DFT results

At the r²SCAN on r²SCAN+rVV10 geometries level, a surface Hf atom (bonded to 6 O, and to F of the adsorbate; 1.5 Å below the adsorbate-free surface's top heavy atom; one of 2 alike) beside reacted XeF2 (split into Xe (on Hf) and 2 × F (on Hf)) on OH-terminated m-HfO2(-111) (terminal OH: 2.3 nm⁻², bridging OH: 2.3 nm⁻²) (adsorbate coverage of 0.76 per nm²) (remark: other products may be lower) shows a ground-state q_Bader(Hf) of 2.71 e, a final-state Bader charge of Hf, including the core-hole charge of 2.88 e and a difference between the highest and lowest initial-state Hf 4f7/2 shifts of like atoms of 0.20 eV.